DFT results

| compound | system | functional | remark | WF after adsorption [eV] |
|---|---|---|---|---|
| uncovered (111) face of copper | intact adsorbed SO2, coverage 1.14 × 10¹⁴ cm⁻² | r2SCAN on r2SCAN+rVV10 geometries | - | 5.06 |
| bare, unpassivated (110) RuAl | reacted SiH4 (split into SiH2 (on Ru) and 2 × H (on Ru)), coverage 1.00 × 10¹⁴ cm⁻² | r2SCAN on r2SCAN+rVV10 geometries | other products may be lower | 4.95 |
| Ru(0001), with a quarter layer of O in hcp hollows (2×2) | intact adsorbed tBuCOOH, coverage 0.99 per nm² | r2SCAN on r2SCAN+rVV10 geometries | - | 4.33 |
| bare, unpassivated (100) TiN | intact adsorbed (benzene)(1,3-cyclohexadiene)ruthenium, coverage 0.86 × 10¹⁴ cm⁻² | r2SCAN on r2SCAN+rVV10 geometries | partly dissociated, with a bond stretched by over 18% | 2.96 |
| bare NiSi(010), in the setting Pnma, whose b is the shortest axis | intact adsorbed WF6, coverage 0.89 per nm² | r2SCAN on r2SCAN+rVV10 geometries | the thin slab distorts; the surface is metastable, as it has a lower form; partly dissociated, with a bond stretched by over 18%; at best metastable, as a reacted form is lower | 5.22 |
| uncovered (111) face of rhodium | intact adsorbed SiCl2, coverage 1.01 × 10¹⁴ cm⁻² | r2SCAN on r2SCAN+rVV10 geometries | at best metastable, as a reacted form is lower | 5.26 |
| uncovered (111) face of iridium | adsorbed product of the step Pt(MeCp)Me3 → Pt(MeCp)Me2* + Me*, coverage 0.98 × 10¹⁴ cm⁻² | r2SCAN on r2SCAN+rVV10 geometries | the product may have lower forms | 4.20 |
| uncovered (0001) face of cobalt | intact adsorbed Mo(CO)6, coverage 1.19 × 10¹⁴ cm⁻² | r2SCAN on r2SCAN+rVV10 geometries | at best metastable, as a reacted form is lower | 5.27 |
| uncovered (110) face of molybdenum | intact adsorbed imidazole, coverage 0.89 × 10¹⁴ cm⁻² | r2SCAN on r2SCAN+rVV10 geometries | - | 3.82 |
| bare CoSi2(111), ending in a Si-Co-Si trilayer | intact adsorbed Zr(NMe2)4, coverage 0.91 per nm² | r2SCAN on r2SCAN+rVV10 geometries | - | 3.30 |